Computed values

| compound | symmetry | case | method | result |
|---|---|---|---|---|
| CoNi2Al2 | I4/mmm | (001) surface, 7.2 Å film | HISS | workfunction 4.82 eV |
| Fe3Ga2 | R-3m | - | OFR2 | net magnetic moment μ 1.28 μB per atom |